Computed values

Crystal & Symmetry & Case & Theory & Remark & Result \\
\hline
Mn_4/TaC(100) (clean surface) & - & lowest total energy among the structures sampled, no cluster-surface reaction & RPBE & the same calculation in r2SCAN+rVV10 missed its lab check & binding energy per atom against isolated adatoms (positive if bound) 0.78 eV; energy to detach one atom as an isolated adatom 1.39 eV; binding energy per atom against free atoms (positive if bound) 2.47 eV; energy to split into adsorbed clusters of 2 and 2 atoms 1.25 eV \\
rhombohedral YOF & R-3m & Nb on Y's site & HSE06 & less sure for a partly filled d or f shell; a charge may not be stable; the carriers may be the host's own; the host's gap may be too narrow & transition level above valence band (-2/-3) 6.45 eV; transition level below conduction band (-2/-3) 0.19 eV \\
α-AlF3(01-12) at the hexacoordinated surface site & - & reaction Al* + 3 F* + 2 HCOOH(g) → Al vacancy + AlF(HCOO)2(g) + 2 HF(g) at a top Al atom (originally bonded to 6 F), A = 1.92 nm² per surface cell & ωB97M-V//r²SCAN+rVV10 & r2SCAN+rVV10 missed its lab check on which materials etch & overall reaction energy per atom removed 5.31 eV \\
tetragonal BaTiO3 & P4mm & interstitial Ar & r2SCAN & the perfect host is probably unstable at 0 K; the guest may have taken a host atom's site & Bader charge of the Ar atom (defect charge +2) -0.03 e; Bader charge of the Ar atom (defect charge 0) -0.04 e \\